transition-state theory on HSE06-D3(BJ)//r²SCAN+rVV10 predicts that the reaction MoCp2H2 → MoH(C5H5)2* + H* (MoCp2H2 = bis(cyclopentadienyl)dihydridomolybdenum) on amorphous WO3 with 4.1 OH per nm² (a model of tungsten's native oxide) (1.46 nm² cell, gas at 10 Pa) (remark: r2SCAN+rVV10 missed its lab check on sticking probabilities; a higher saddle may lie on the way; an unconfirmed saddle; one patch of a glass that a learned potential made; with estimated vibrations) has a log10 of the rate constant of the reaction from the adsorbed state in s⁻¹ (250 °C) of -1.3.
transition-state theory on HSE06-D3(BJ)//r²SCAN+rVV10 predicts that the reaction O-H* + MoCl5 → O-MoCl4* + HCl at a full inhibitor layer of dichlorodimethylsilane (bound by SiMe2Cl2 + H* → SiC2H6Cl* + HCl; 3.6 per nm²) on amorphous Al2O3 surface with an OH density of 7.2 nm⁻² (A = 1.11 nm², P = 10 Pa) (remark: not checked against measurements; from a constrained structure, not a true saddle; one patch of a glass that a learned potential made; the slab has a lower form; with estimated vibrations) has a log10 of the rate constant of the reaction from the adsorbed state in s⁻¹ (400 °C) of -24.9.
transition-state theory on optB88-vdW//r²SCAN+rVV10 predicts that the reaction H2 → H* + H* on wurtzite CoO(0001) with 5.7 bridging OH per nm² (a model of cobalt's native oxide) (1.40 nm² cell, gas at 10 Pa) (remark: r2SCAN+rVV10 missed its lab check on barriers; this method nearly closes the oxide's gap; with estimated vibrations) has a log10 of the rate constant of the reaction from the adsorbed state in s⁻¹ (250 °C) of 7.9.
transition-state theory on rev-vdW-DF2//r²SCAN+rVV10 predicts that the reaction RuCp2 → Ru(C5H5)* + C5H5* (RuCp2 = bis(cyclopentadienyl)ruthenium) on amorphous TiO2 with 4.1 OH per nm² (1.46 nm² cell, gas at 10 Pa) (remark: this method missed its lab check on sticking probabilities; a higher saddle may lie on the way; one patch of a glass that a learned potential made; the saddle covers only part of the step; with estimated vibrations) has a log10 of the rate constant of the reaction from the adsorbed state in s⁻¹ (250 °C) of -11.5.
transition-state theory on rev-vdW-DF2//r²SCAN+rVV10 gives the reaction Ru(tmm)(CO)3 → Ru(tmm)(CO)2* + CO (Ru(tmm)(CO)3 = tricarbonyl(trimethylenemethane)ruthenium) at a full inhibitor layer of trimethoxy(propyl)silane (bound by Si(nPr)(OMe)3 + H* → SiC5H13O2* + CH4O; 1.6 per nm²), less one molecule per cell, on amorphous Ta2O5 surface with an OH density of 4.7 nm⁻² (A = 1.27 nm², P = 10 Pa) (remark: not checked against measurements; an unconfirmed saddle; one patch of a glass that a learned potential made; the slab has a lower form; with estimated vibrations) a log10 of the rate constant of the reaction from the adsorbed state in s⁻¹ (250 °C) of -2.4.
transition-state theory on optB88-vdW//r²SCAN+rVV10 predicts that the reaction [C5H13O2Si]* + Ru(tmm)(CO)3 → [C5H13O2Si]Ru(tmm)(CO)2* + CO (Ru(tmm)(CO)3 = tricarbonyl(trimethylenemethane)ruthenium) at a full inhibitor layer of trimethoxy(propyl)silane (bound by Si(nPr)(OMe)3 + H* → SiC5H13O2* + CH4O; 1.8 per nm²), less one molecule per cell, on TiN(111), with a full layer of O in the places of the next N, and H on one O in three (1.62 nm² cell, gas at 10 Pa) (remark: not checked against measurements; with estimated vibrations) has a log10 of the rate constant of the reaction from the adsorbed state in s⁻¹ (250 °C) of -3.7.
transition-state theory on optB88-vdW//r²SCAN+rVV10 gives the reaction Hf(NMe2)4 → C8H23HfN4* + H* (by C-H scission; Hf(NMe2)4 = tetrakis(dimethylamido)hafnium) at a full inhibitor layer of trichloro(propyl)silane (bound by Si(nPr)Cl3 → SiC3H7* + 3 Cl*; 1.3 per nm²) on clean W(110) (A = 1.48 nm², P = 10 Pa) (remark: not checked against measurements; the inhibitors move aside, over an unknown barrier; with estimated vibrations) a log10 of the rate constant of the reaction from the adsorbed state in s⁻¹ (250 °C) of 4.3.
transition-state theory on optB88-vdW//r²SCAN+rVV10 predicts that the reaction Ru(EtCp)2 → Ru(EtCp)* + EtCp* (Ru(EtCp)2 = bis(ethylcyclopentadienyl)ruthenium) at a full inhibitor layer of 3-hexyne (bound by hexyne → C6H9* + ½ H2; 3.3 per nm²), less one molecule per cell, on clean Mo(110) (A = 1.54 nm², P = 10 Pa) (remark: not checked against measurements; from a constrained structure, not a true saddle; the inhibitors move aside, over an unknown barrier; with estimated vibrations) has a log10 of the rate constant of the reaction from the adsorbed state in s⁻¹ (250 °C) of -3.1.
transition-state theory on optB88-vdW//r²SCAN+rVV10 predicts that the reaction Ru(C6H6)(chd) → Ru(C6H6)* + chd (Ru(C6H6)(chd) = (benzene)(1,3-cyclohexadiene)ruthenium) on Cu2O(100) with a bridging OH density of 5.6 nm⁻², as a model of the native oxide on Cu (A = 1.43 nm², P = 10 Pa) (remark: r2SCAN+rVV10 missed its lab check on sticking probabilities; a lower path may exist; from a constrained structure, not a true saddle; with estimated vibrations) has a log10 of the rate constant of the reaction from the adsorbed state in s⁻¹ (250 °C) of -13.1.
transition-state theory on HSE06-D3(BJ)//r²SCAN+rVV10 predicts that the reaction N-H* + MoO2Cl2 → N-MoO2Cl* + HCl at a full inhibitor layer of CF3C2H4SH (bound by CF3C2H4SH + NH2* → C3H4SF3* + NH3; 3.4 per nm²) on a-Si3N4 slab terminated by NH2 (4.3 nm⁻²) and NH (4.3 nm⁻²) (A = 1.16 nm², P = 10 Pa) (remark: not checked against measurements; an unconfirmed saddle; its edge-sharing tetrahedra may be unusually reactive; one patch of a glass that a learned potential made; the slab has a lower form; with estimated vibrations) has a log10 of the rate constant of the reaction from the adsorbed state in s⁻¹ (400 °C) of 2.6.
transition-state theory on ωB97M-V//r²SCAN+rVV10 gives the reaction O-H* + HfI4 → O-HfI3* + HI at a full inhibitor layer of aniline (bound by aniline + OH* → C6H6N* + H2O; 4.2 per nm²) on amorphous HfO2 surface with an OH density of 6.7 nm⁻² (A = 1.19 nm², P = 10 Pa) (remark: not checked against measurements; a higher saddle may lie on the way; one patch of a glass that a learned potential made; with estimated vibrations) a log10 of the rate constant of the reaction from the adsorbed state in s⁻¹ (250 °C) of -9.1.
transition-state theory on rev-vdW-DF2//r²SCAN+rVV10 predicts that the reaction O-H* + RuO4 → O-RuO3(OH)* at a full inhibitor layer of trimethoxy(phenyl)silane (bound by SiPh(OMe)3 + H* → SiC8H11O2* + CH4O; 2.1 per nm²), less one molecule per cell, on amorphous SiO2 surface with an OH density of 4.1 nm⁻² (A = 1.45 nm², P = 10 Pa) (remark: not checked against measurements; a lower path may exist; one patch of a glass that a learned potential made; the reference layer relaxed to a lower form; the slab has a lower form; with estimated vibrations) has a log10 of the rate constant of the reaction from the adsorbed state in s⁻¹ (250 °C) of -1.2.